magnesium monoxide (MgO) (Fm-3m), 1/2[1-10](110) slip, ε_zz = +3% (z ∥ plane normal), enthalpy at the corresponding fixed σ_zz / PBEsol on r2SCAN geometries (remark: not checked against measurements) / unstable stacking-fault energy, relaxed only along the normal 735 mJ/m²
amorphous In-Zn oxide (In:Zn = 1:3), O atom (neighbours Zn at 1.98 Å (which has 4 O), Zn at 2.04 Å (4 O), Zn at 2.15 Å (5 O), In at 2.29 Å (5 O), Zn at 2.29 Å (5 O)), defect-free, quenched sample 2, 1 eV broadening, energy scale calibrated to ZnO's measured peak / r2SCAN with half a core hole (remark: such values missed their lab check; a learned potential made the glass) / O K-edge absorption threshold (taken at a cross-section of 0.25 Mb) 531.43 eV / O K-edge absorption centroid position in the 528–548 eV window 538.47 eV / oxygen K-edge absorption peak energy (1st of 2 peaks) 537.2 eV / photon energy of O K-edge absorption peak 2 of 2 546.6 eV
cleavage of the Si–N bond of the silicon nitride cluster model Si(OH)3-NH2 by H3PO4 in aqueous solution, 1 M etchant, 3 more waters treated explicitly, associative channel / ωB97M-V/C-PCM//B3LYP-D4 (remark: this method missed its lab check) / Gibbs energy change ΔG for forming the prereaction complex from the separated reactants at 25 °C -5.5 kJ mol⁻¹ / G(TS1) − G(separated reactants) for Si–O formation at 25 °C -0.5 kJ mol⁻¹ / ΔG(INT) vs. separated reactants (adduct, 25 °C) -36.0 kJ mol⁻¹ / Gibbs free energy change ΔG on going from the separated reactants to the second TS (Si–N scission) at 25 °C -15.1 kJ mol⁻¹ / Gibbs free energy of the product complex relative to the separated reactants at 25 °C -72.8 kJ mol⁻¹
bare Si(100), with buckled dimers (p(2×2)), reacted B2H6 (rearranged), coverage 0.85 per nm² / r2SCAN on r2SCAN+rVV10 geometries (remark: other products may be lower) / E_vac(with adsorbate) − E_vac(without adsorbate) 0.19 eV
reaction Mo(NH3)(g) + e⁻ → Mo⁻(g) + NH3(g) / ωB97M-V//ωB97X-D3(BJ) (remark: not checked against measurements; a ground state's spin is unsure) / thermochemical threshold E_th(0 K) -0.42 eV
gallium sesquioxide (Ga2O3) (C2/m), β-Ga2O3 structure type with b < c < a and β = 104°, under (100) biaxial tension, equal in-plane strains, zero out-of-plane normal stress / r2SCAN meta-GGA (remark: past the first instability in r2SCAN) / average in-plane true stress at 8% biaxial strain 15.6 GPa / average in-plane true stress at 8.6% biaxial strain 15.7 GPa / average in-plane true stress at 9% biaxial strain 15.7 GPa / average in-plane true stress at 9.2% biaxial strain 15.6 GPa / average in-plane true stress at 9.5% biaxial strain 15.1 GPa / average in-plane true stress at 10% biaxial strain 13.4 GPa
the reaction CH2C(O)CHC(O)CHO* → CH2C(O)CHC(O)CO* + H* on Cu(111) / rev-vdW-DF2 / C-H bond length in the transition state (breaking bond) 1.74 angstrom / imaginary frequency of the transition state (magnitude, rigid slab) 610 cm^-1 / q_ads(TS), net Bader charge -1.23 e / zero-point vibrational energy correction to the forward reaction barrier -0.17 eV
YAl3N4 (Cm), Ni(Al), ordered compound, not a random alloy, Wyckoff site 2a, 4 × N at d_avg = 1.96 Å, Δμ_i = 0 for every element i (relative to the pure element) / HSE06 hybrid DFT (remark: a hybrid suits this metal reservoir poorly; not checked against measurements) / defect formation energy E^f for a mid-gap Fermi level 3.40 eV / energetically most favorable charge state, Fermi level halfway between VBM and CBM -1 e / E_form at the VBM (q = +4) 1.90 eV / E_form at the VBM (q = +3) 2.25 eV / E_form at the VBM (q = 0) 4.21 eV / E_form at the VBM (q = -1) 5.27 eV
β-phase Si3N4(0001) at coverages of 6.0 NH2 nm⁻² and 6.0 NH nm⁻², reaction N-SiH2Cl* + NH2 → N-SiHCl* + NH3 (hydrogen abstraction by a radical; following N-H* + SiH2Cl2 → N-SiH2Cl* + HCl; the grafted Si is bonded to one NH of the surface), calculated in a cell of 1.50 square nanometers / transition-state theory on HSE06-D3(BJ)//r2SCAN+rVV10 with a ωB97M-V cluster correction (remark: not checked against measurements) / log10(r/s⁻¹) per free site from the gas at 1 Torr and 100 °C 2.4 / log10(r/s⁻¹) per free site from the gas at 1 Torr and 200 °C 2.6 / log10(r/s⁻¹) per free site from the gas at 1 Torr and 300 °C 2.8 / log10(r/s⁻¹) per free site from the gas at 1 Torr and 400 °C 2.9 / common logarithm of the rate coefficient in s⁻¹ for reaction from the adsorbed state at T = 100 °C 9.1 / common logarithm of the rate coefficient in s⁻¹ for reaction from the adsorbed state at T = 200 °C 9.7
2H-WS2 (P63/mmc) with Cl on 6.25% of the S sites (2.3×10²¹ cm⁻³), bulk layered crystal, periodic array of neutral dopants, at the undoped r2SCAN+rVV10 lattice / r2SCAN+rVV10 (remark: not checked against measurements; rough, as the carriers share unlike valleys) / average relative change in lattice parameter for an unconstrained cell -0.024 % / Δc/c upon cell relaxation 0.024 % / lattice strain perpendicular to the c axis upon cell relaxation -0.048 % / relative change in lattice parameter per unit dopant concentration -0.10 Å^3 / computed lattice-strain contribution to the doping-induced band gap change 0.002 eV
gaseous tantalum pentachloride (TaCl5), Ta atom (bonded to 5 Cl), isolated molecule / RPBE ΔSCF on r2SCAN+rVV10 geometries (remark: its lab check passed, but lacked some of these elements; its calibration, in a metal, may not carry over; less sure for a transition metal in a compound) / Ta 4f7/2 core-electron binding energy (CEBE) relative to vacuum after calibration to a single measured line 33.30 eV
dissociative electron attachment to gas-phase SiClBrI2 yielding Br⁻ and SiClI2 / CCSD(T)//ωB97X-D3(BJ) (remark: not checked against measurements) / thermochemical threshold E_th(0 K) 0.39 eV
Cl-terminated Ge(100)-(2×1) (one Cl per dimer atom), etch step (*Ge)2(*GeCl)GeCl + Br2(g) → (*Ge)2GeBrCl + *GeBrCl (Br2 breaking the Ge-Ge dimer bond), computational cell spanning 1.28 nm² in the surface plane / HSE06-D3(BJ)//r2SCAN+rVV10 (remark: its k-points omit Γ, so the gap may be too wide) / computed thin-slab bandgap (before the etch step, surface states included) 1.69 eV / pre-reaction highest occupied energy level of the slab with respect to vacuum -6.68 eV / slab LUMO energy vs. vacuum before the reaction step -4.99 eV / computed energy gap E_g of the thin slab with its surface states after reaction, before product desorption 1.50 eV
free-standing (011) slab of polar orthorhombic (Pca21) HfO2 with 8 cation layers, P ∥ c, F⁻(ads) on the P+ face and H⁺(ads) on the P− face, 1 of each per 37 Å² cell / one-shot HSE06 on r2SCAN+rVV10 orbitals and geometries (remark: not checked against measurements; rough, as the bare film leaves this phase) / HF adsorption energy per pair of charges placed on the faces, relative to the clean slab (negative if exothermic) -1.478 eV
gas-phase dissociative ionization e⁻ + MoO(NMe2) → MoO + NMe2⁺ + 2 e⁻ / CCSD(T)//ωB97X-D3(BJ) (remark: not checked against measurements; some of this molecule's thresholds have a large triples correction; a ground state's spin is unsure; the ion is taken intact, though it has a lower isomer) / thermochemical threshold E_th(0 K) 12.68 eV
SiBr4* on Si-terminated TiSi2(021) (C49 phase, cell with a < c < b) / rev-vdW-DF2 / ΔZPE of adsorption 0.02 eV / sum of net atomic Bader charges over the adsorbate -0.02 e / Δφ on adsorption at 1.36 nm² per adsorbate -0.20 eV / highest adsorbate normal-mode frequency (harmonic approximation) 473 cm^-1
fcc Rh(001)/C (6.9 atoms/nm²)/fcc Rh(001) interface, stack given from the bottom upwards, close-packed rows aligned / PBEsol + Landauer transport (remark: the same calculation in r2SCAN missed its lab check on sharp joins of pure metals; an idealized interface) / specific resistance (resistance × area) 0.189 fΩ m² / ⟨R⟩, average electron reflection probability 30.8 % / Landauer G/A 1.629 ×10¹⁵ S/m²
gas-phase ion-pair formation e⁻ + PH2(OMe) → PH2⁻ + OCH3⁺ (rearranged) + e⁻ / ωB97M-V//ωB97X-D3(BJ) (remark: not checked against measurements) / thermochemical threshold E_th(0 K) 9.32 eV
SnF3⁺ + F + 2e⁻ channel in electron ionization of gaseous SnF4 / PBE0-D3(BJ)//ωB97X-D3(BJ) (remark: not checked against measurements) / thermochemical threshold E_th(0 K) 14.53 eV
polar orthorhombic (Pca21) HfO2 with Ca on 3.12% of the cation sites and compensating vacancies on 1.56% of the O sites, (001) film at -3% biaxial strain, one quasi-random Hf31CaO63 cell, uniform polarization reversal through the tetragonal structure / DFT (PBEsol) (remark: the same calculation in r2SCAN+rVV10 missed its lab check; real films switch at far lower fields) / E_c,int from the path's maximum slope, forward direction 15.4 MV/cm / intrinsic coercive field from the maximum slope of the switching path, backward 12.9 MV/cm
amorphous InGaZnO4 cooled from the melt at 270 K/ps, In atom (bonded to 6 O; 2.69 Å from the defect) at an O vacancy (charge +2; the missing O was bonded to 3 In and 1 Ga; nearest metals In at 2.2 Å, In at 2.3 Å, Ga at 2.3 Å, In at 2.7 Å and In at 3.4 Å) / r2SCAN meta-GGA (remark: such values missed their lab check, which had only other elements; a learned potential made the glass; the structure isn't a minimum in HSE06) / ¹¹⁵In NQCC (C_Q) -152 MHz / EFG tensor asymmetry 0.54
the gas-phase dissociative ionization e⁻ + InMe(OMe) → InMe + OCH3⁺ (rearranged) + 2 e⁻ / CCSD(T)//ωB97X-D3(BJ) (remark: not checked against measurements) / thermochemical threshold E_th(0 K) 9.00 eV
hydroxylated bixbyite In2O3(111), with 3.4 bridging OH per nm², surface In atom (bonded to 5 O, and to N of the adsorbate; 1.2 Å below the adsorbate-free surface's top heavy atom) beside the adsorbed product of the step OH* + aniline → NHPh* + H2O, coverage 0.56 per nm² / HSE06 ΔSCF on r2SCAN+rVV10 geometries (remark: its calibration, in a metal, may not carry over; the product may have lower forms) / In 3d5/2 binding energy (referenced to the vacuum level of the adsorbate-free surface, calibrated to one measured line) 448.38 eV
adsorbate-free Cu2O(111), ordered monolayer of the alcohol C8H18O (R-OH → RO* + H*, R = octyl, H* on a surface anion), packing density 4.84 molecules/nm², 3 per supercell / rev-vdW-DF2 (remark: not checked against measurements; a non-stoichiometric surface may be more stable; not every molecule is bonded to the surface; protons moved, so the layer isn't quite the equation's product; includes a rearrangement of the surface) / per-molecule reaction energy ΔE_r (from the uncoated surface and gaseous reactant, ΔE_r < 0 favorable) -1.65 eV / areal reaction energy ΔE/A (uncoated surface and gas as reference, ΔE < 0 favorable) -8.0 eV/nm²